DFT results

Task: estimate the DFT (PBEsol) result for orthorhombic NiSc3 in Cmcm, No. 63 ((001) in-plane biaxial strain of -4.5%, no out-of-plane cell relaxation).
Answer: density of electronic states g(E) within roughly 0.2 eV on either side of the Fermi level 1.364 states/eV per atom, energy difference ΔE with respect to the unstrained lattice 45.55 meV/atom and mean in-plane stress σ∥ (positive = tensile) -8.757 GPa

Task: estimate the r2SCAN meta-GGA result for trigonal Co3MoSi5 in P3m1, No. 156.
Answer: density of electronic states g(E) within roughly 0.2 eV on either side of the Fermi level 0.211 states/eV per atom, G_Hill 95.21 GPa, Young's modulus (Voigt–Reuss–Hill average) 246.9 GPa, C11 340.1 GPa, C12 143.6 GPa and C13 128.2 GPa

Q: What does PBEsol+SOC give for cubic S3SrV in Pm-3m, No. 221 (lattice parameters set to SrSiS3 values)?
A: The density of electronic states g(E) within roughly 0.2 eV on either side of the Fermi level is 0.589 states/eV per atom, the maximum site-projected spin moment is 0.130 Bohr magnetons and the largest absolute orbital contribution to an atom's magnetic moment is 0.006 Bohr magnetons.

Task: estimate the HSE06 hybrid DFT result for SnZn4Se5 in I4/mmm (at 5 GPa).
Answer: density of electronic states g(E) within roughly 0.2 eV on either side of the Fermi level 0.140 states/eV per atom

Q: What does SCAN give for trigonal CoNiRuSi6 in P3m1, No. 156?
A: The density of electronic states g(E) within roughly 0.2 eV on either side of the Fermi level is 0.324 states/eV per atom.

Task: estimate the vdW-DF2 result for orthorhombic SnTi3 in Pmmn, No. 59 (-1% [001] uniaxial strain).
Answer: density of electronic states g(E) within roughly 0.2 eV on either side of the Fermi level 1.157 states/eV per atom

Q: What does v2-sregTM give for orthorhombic CuMnSc2Sn4 in Amm2, No. 38 (lattice parameters set to Sc2MnCuGa4 values)?
A: The density of electronic states g(E) within roughly 0.2 eV on either side of the Fermi level is 0.410 states/eV per atom.

Q: What does DFT (PBEsol) give for trigonal Mn3Ru7 in P3m1, No. 156?
A: The density of electronic states g(E) within roughly 0.2 eV on either side of the Fermi level is 0.973 states/eV per atom.

Q: What does WC give for tetragonal AgCrRh2 in P4/mmm, No. 123?
A: The density of electronic states g(E) within roughly 0.2 eV on either side of the Fermi level is 1.036 states/eV per atom and the average band velocity magnitude at EF is 4.009 10⁵ m/s.

Task: estimate the DFT (PBEsol) result for hexagonal AlNiPd3Sn in P-6m2, No. 187.
Answer: density of electronic states g(E) within roughly 0.2 eV on either side of the Fermi level 0.446 states/eV per atom

Task: estimate the DFT (PBEsol) result for orthorhombic CPb2Sn in Ama2, No. 40.
Answer: density of electronic states g(E) within roughly 0.2 eV on either side of the Fermi level 0.344 states/eV per atom

Q: What does rSCAN give for hexagonal CuS in P6_3/mmc, No. 194?
A: The density of electronic states g(E) within roughly 0.2 eV on either side of the Fermi level is 0.729 states/eV per atom and the average band velocity magnitude at EF is 4.476 10⁵ m/s.